DFT results

Crystal, Space group, Functional, Hole mass (harmonic mean over directions) [m_e]
KLaTl2I6, R3, SCAN, 1.293